compound & symmetry & system & functional & minimum waveguide pitch (two guides, λ = 560 nm) [nm] \\
\hline
monoclinic Zn$_{3}$Al$_{2}$Te$_{6}$ & C2, No. 5 & gap: HSE06, wavelength: 560, height: 112 & MPB, on r2SCAN with the gap of HSE06 & 477 \\